Within PBEsol on HSE06 geometries, the point defect Ta_Si in 4H-silicon carbide (4H polytype, charge -1, spin 1, on the quasi-cubic site of Si, about C3v symmetry, nucleus: Ta with 5 C at 2.07 to 2.77 Å, part of the defect and with the most spin) (remark: transition-metal guests' couplings missed their lab check; the orbital term is left out, and may be large; the isotropic part lacks core polarization) is found to have an axial ¹⁸¹Ta hyperfine coupling b (A∥ = a + 2b) of 12.2 MHz.

The Y_Zr–Ta_Zr complex in monoclinic zirconium oxide (P2_1/c) (charge +1, spin 1/2, about C1 symmetry, nucleus: Ta with 7 O at 1.91 to 2.23 Å, part of the defect, 3.71 Å from the atom with the most spin) was studied in r2SCAN on HSE06 geometries (remark: transition-metal guests' couplings missed their lab check; the isotropic part lacks core polarization; in a test radical the isotropic part was over 25% off the all-electron value), where its axial ¹⁸¹Ta hyperfine coupling b (A∥ = a + 2b) equals 0.16 MHz.

The Ta_Hf–Sr_Hf complex in HfO2 (hafnium dioxide) (Pca2_1) (charge 0, spin 1/2, about C1 symmetry, nucleus: Ta with 7 O at 1.85 to 2.27 Å, part of the defect, 3.71 Å from the atom with the most spin) was studied in hybrid DFT (HSE06) (remark: transition-metal guests' couplings missed their lab check; this charge is never the stable one; the electron may be partly the host's own; the isotropic part lacks core polarization; in a test radical the isotropic part was over 25% off the all-electron value), where its axial ¹⁸¹Ta hyperfine coupling b (A∥ = a + 2b) equals 0.12 MHz.

Within hybrid DFT (HSE06), the V_O–Ta_Hf complex in ordered Hf0.5Zr0.5O2 (Pc) (polar orthorhombic phase, Hf and Zr in alternate (001) planes, charge 0, spin 1/2, on the O site with 2 Hf and 2 Zr at a mean 2.19 Å, about C1 symmetry, nucleus: Ta with 6 O at 2.03 to 2.18 Å, part of the defect and with the most spin) (remark: transition-metal guests' couplings missed their lab check; the orbital term is left out, and may be large; the isotropic part lacks core polarization; in a test radical the isotropic part was over 25% off the all-electron value) is found to have an axial ¹⁸¹Ta hyperfine coupling b (A∥ = a + 2b) of -59.4 MHz.